Formula & Case & Functional & Remark & Result \\
\hline
gaseous Te(iPr) & name: isopropyltellurium & PBE0-D3(BJ)//ωB97X-D3(BJ) & not checked against measurements & anion VDE 1.72 eV \\
δ-titanium nitride & v(N)-mediated S(N) diffusion, path: the lowest for long-range travel & PBEsol & not checked against measurements & diffusion energy barrier 3.61 eV \\